Computed values

Q: What does r2SCAN+rVV10 give for rutile TiO2 with 4 interstitial H and 1 Ti vacancy in 8 formula units (energetically preferred among sampled configurations, mechanically free, P1 structure) (remark: not checked against measurements)?
A: The shortest H bond length is 0.974 Å and the effective CN of H atoms is 1.

Task: estimate the CCSD(T)//PBE0-D3(BJ) result for the gas-phase reaction TiCp2Cl2 + H2O → TiCp2Cl(OH) + HCl (remark: not checked against measurements).
Answer: 298 K reaction enthalpy 46.0 kJ mol⁻¹

Task: estimate the HSE06 on r2SCAN geometries result for an H atom (neighbours Ga at 1.57 Å (which has 3 O); nearest O at 2.71 and 2.86 Å) at an O vacancy holding one H (charge +1; as H on metal; the missing O was bonded to 2 In and 1 Ga; nearest metals Ga at 1.8 Å, In at 2.6 Å, In at 2.6 Å, Ga at 2.9 Å and In at 3.6 Å) in a-In-Ga-O (cation ratio In:Ga = 3:1) (remark: such values missed their lab check, which had only other elements; a learned potential made the glass).
Answer: ²H quadrupolar coupling constant (C_Q) 0.071 MHz and quadrupole asymmetry parameter η 0.15

Q: What does transition-state theory on ωB97M-V//PBE0-D3(BJ) with Lindemann falloff give for the gas-phase reaction AlH2(Me-amd) → AlH(CH3NC(CH2)NCH3) + H2 (Me-amd: N,N'-dimethylacetamidinate) (remark: this method missed its lab check on main-group rates)?
A: The lg(k/s⁻¹) at 300 °C in 100 Pa of N2 is -8.2.